First-principles data

crystal	symmetry	system	theory	remark	result	experimental value
(001) Ca<sub>5</sub>Pt<sub>2</sub> surface	C2/c	d<sub>slab</sub> = 11.2 Å	r2SCAN	-	work function 2.9 eV	-
Al4HfZr2C6	R3m	Cd substituting for Al (site 2 of 4), 1 in 16	r2SCAN+SOC	-	density of states within about 0.4 eV of the Fermi level 0.163 states/eV per atom	-
ordered GaTe<sub>0.5</sub>S<sub>0.5</sub>	-	substitutional zinc on the gallium site (Zn<sub>Ga</sub>) (next to 1 Ga, 1 S and 2 Te) in a sheet, on 1 of 16 sublattice sites	PBEsol	doubtful	ionization energy 5.3 eV	-
SnSe<sub>2</sub> (tin diselenide)	R-3m	2D slab, layer count 5	r2SCAN	-	electron affinity 5.5 eV	SnSe2 (P-3m1): electron affinity = 5.18 eV (n-type)
Ta<sub>4</sub>W<sub>5</sub>	I4/mmm	substitutional niobium on the tungsten site (Nb<sub>W</sub>) (next to 8 W), on 1 of 15 sublattice sites	PBEsol	-	substitution energy 0.1 eV	-
MgZnS2	I-42d	(110) surface, 9.8 Å film	PBEsol	-	ionization energy 6.2 eV	-
InVSe2	P-6m2	Cd substituting for In, 1 in 9	HSE06	-	substitution energy 0.1 eV	-
BaNiSi	P4/nmm	-	MACE-MPA-0 (machine-learned potential)	-	elastic constant C44 10.46 GPa; Poisson's ratio (Hill average) 0.249; longitudinal speed of sound in a polycrystal 3.411 km/s; transverse speed of sound in a polycrystal 1.972 km/s; elastic Debye temperature 214.4 K	-